AgAl3 (C2/m), (001) face, 4.8 Å thick layer | EAM (force field) | E_surf 1.06 J/m²
Pd2Ni5 (C2/m), (100) surface, 12.0 Å film | DFT (LDA) | electronic DOS in a window of about ±0.2 eV centered on the Fermi energy 1.715 states/eV per atom | degree of spin polarisation around E_F -82.60 % | largest atomic spin magnetic moment 0.848 Bohr magnetons
Al3NP2 (P3m1), (11-20) face, 5.4 Å thick layer | DFT-PBEsol | ionization potential 5.40 eV
CrB-type SrSi, (001) face, 12.1 Å thick layer | DFT-PBE | E_surf 0.59 J/m²
YCuAsP (P4/nmm), Hf_Y, 1 out of 8 | DFT-r2SCAN | substitution energy 1.22 eV
MnFeNi (P3m1), (11-20) face, 3.6 Å thick layer | DFT-PBEsol (remark: doubtful) | E_surf 3.22 J/m²
Cs2Pb2Br3Cl3 (Fmmm) | DFT-r2SCAN | formation energy per atom -1.67 eV atom⁻¹
CuCl (P42/ncm), sheet, 3 layers | PBE+D3(BJ) | ionization potential 5.76 eV